Computed values

formula	system	theory	remark	molecular adsorption energy, E(surface + molecule) − E(surface) − E(molecule) [eV]
methylated amorphous SiO2 (a model of SiOCH), with 2.8 Si-CH3 and 1.4 OH per nm², carrying the product of O-H* + Mo(MeCp)(CO)2(NO) → O-Mo(CO)2(NO)* + MeCpH	H2 adsorbed, 1.45 nm² cell	rev-vdW-DF2//r2SCAN+rVV10	not checked against measurements; one patch of a glass that a learned potential made; the slab may have a lower form	-0.01
amorphous WO3, OH coverage 4.1 nm⁻² (native WOx model)	MoO2Cl2 adsorbed on a full inhibitor layer of butylphosphonic acid (bound by BuPO3H2 + OH* → PC4H10O3* + H2O; 1.4 per nm²), less one molecule per cell,, 1.46 nm² supercell	r2SCAN+rVV10	not checked against measurements; one patch of a glass that a learned potential made	-0.87